Computed values

## GaAlN2 [Cm], neutral aluminum antisite on the gallium site (Al_Ga) (site 1 of 3), supercell size: 48 atoms, reference: pure elements
r2SCAN+D3(BJ)-ATM results
defect formation enthalpy ΔHf: -1.9 eV

## Pb2SSe [R-3m], neutral lithium interstitial (Li_i), supercell size: 28 atoms, reference: pure elements
DFT (PBEsol) results
defect formation enthalpy ΔHf: -0.3 eV

## C15 Au2Pb, neutral gold-site vacancy (V_Au), Pb-rich case, periodic cell with 24 atoms
r2SCAN meta-GGA results
defect formation enthalpy ΔHf: 0.6 eV

## HfTi7N4 [Amm2], neutral nitrogen-site vacancy (V_N) (site 1 of 3), supercell size: 24 atoms, reference: pure elements
DFT (PBEsol) results
defect formation enthalpy ΔHf: 4.7 eV

## Sn3Ge4Si5 [P3m1], neutral Si vacancy (site 1 of 5), 36-atom cell, from the pure elements
PET-OMat-S (machine-learned potential) results
defect formation enthalpy ΔHf: 2.7 eV

## NiAl3 [Cmmm], neutral aluminum-site vacancy (V_Al) (next to 8 Al and 4 Ni), Ni-rich case, periodic cell with 48 atoms
r2SCAN meta-GGA results
defect formation enthalpy ΔHf: 0.7 eV

## pyrite-type NiS2 [Pa-3], neutral nickel-site vacancy (V_Ni), Ni-rich case, periodic cell with 24 atoms
DFT-LDA results
defect formation enthalpy ΔHf: 1.2 eV

## Li2TaNbO6 [Amm2], neutral niobium antisite on the lithium site (Nb_Li), supercell size: 30 atoms, reference: pure elements
DFT (PBE) results
defect formation enthalpy ΔHf: 3.5 eV

## Ga8Se5S3, neutral gallium-site vacancy (V_Ga) (site 1 of 8) in a sheet, supercell size: 32 atoms, reference: pure elements
SevenNet-0 (machine-learned potential) results
defect formation enthalpy ΔHf: 2.0 eV

## LaYO3 [P3m1], neutral yttrium-site vacancy (V_Y), supercell size: 30 atoms, reference: pure elements
r2SCAN meta-GGA results
defect formation enthalpy ΔHf: 13.9 eV

## zinc-blende ScN, neutral nitrogen-site vacancy (V_N), N-rich case, periodic cell with 32 atoms
r2SCAN meta-GGA results
defect formation enthalpy ΔHf: 4.7 eV

## NaSr2O6Cl [Fm-3m], neutral oxygen-site vacancy (V_O), supercell size: 40 atoms, reference: pure elements
DFT (PBEsol) results
defect formation enthalpy ΔHf: 1.4 eV